{"formula": "amorphous Cu50Zr50 with one added Mg atom", "case": "optimized from starting points in the largest free-volume pockets, avg. over sites", "xc": "PBEsol on r2SCAN geometries", "remark": "not checked against measurements; a learned potential made the glass", "solution energy (against bulk Mg) [eV]": 0.86, "solution energy at the easiest hop's saddle (against bulk Mg) [eV]": 1.53}
{"formula": "anatase TiO2(001) without adsorbates", "case": "etch step *TiCl3 + HCl(g) → *TiCl3-Cl + H (on 1 Cl) (HCl splitting its H-Cl bond; once the site has reacted with 3 HCl), 1.28 nm^2 surface supercell", "xc": "ωB97M-V//r2SCAN+rVV10", "remark": "not checked against measurements; a barrierless path may exist; a higher saddle may lie on the way; the saddle covers only a later part of the step; the surface is metastable, as it has a lower form", "activation barrier (from the adsorbed state) [eV]": 0.18, "transition-state energy (relative to the separated reactants) [eV]": -0.29, "overall barrier (largest rise from any state to a later one) [eV]": 0.18}